Computed values

Compound  Space group  Theory  Density of states within about 0.2 eV of the Fermi level [states/eV per atom]
Mo2RhAg5  No. 38  PBEsol  0.979